DFT results

TASK on r2SCAN geometries gives P-doped ZnO (P63mc, 6.25% of Zn sites substituted, 2.6×10²¹ cm⁻³) (dopants neutral and periodically arranged, cell fixed at undoped r2SCAN, Wyckoff site symmetry m, no SOC) (remark: not checked against measurements) a theoretical centre of gravity of the impurity band in the band gap above the top of the valence band of 0.06 eV, a theoretical minimum energy E$_{min}$ of the impurity-derived gap states (vs. VBM) of -0.13 eV, a theoretical top of the impurity band in the band gap, measured from the valence band maximum of 0.16 eV, a fractional occupation of the impurity band in the band gap of 100 %, an in-gap IB weight on P of 25 % and a total projected weight of the in-gap impurity states on P's neighbors of 45 %. LAK on r2SCAN geometries predicts that SiC (polytype 4H, P63mc) with 7.6×10²⁰ cm⁻³ of O impurities at 1.56% occupancy of the C sublattice (neutral impurity under periodic boundary conditions, cubic-like (k) site surrounded by 4 Si, site-symmetry group m (C$_s$), cell held at the undoped r2SCAN lattice, without spin-orbit coupling) (remark: not checked against measurements; another form is close in energy, and other methods may prefer it) has a theoretical centre of gravity of the impurity band in the band gap above the top of the valence band of 1.12 eV, a theoretical minimum energy E$_{min}$ of the impurity-derived gap states (vs. VBM) of 0.97 eV, a theoretical top of the impurity band in the band gap, measured from the valence band maximum of 1.19 eV, a fractional occupation of the impurity band in the band gap of 100 %, an in-gap IB weight on O of 18 % and a total projected weight of the in-gap impurity states on O's neighbors of 38 %.